DFT results

| formula | space group | method | result |
|---|---|---|---|
| Cd2 Sb2 Sr1 | #164 | hybrid DFT (HSE06) | calculated band gap 0.6 eV |
| cubic GeV₄S₈ | - | a test of r2SCAN's magnetic order (no splitting calculated) | HSE06 mean altermagnetic band splitting 0.000 eV |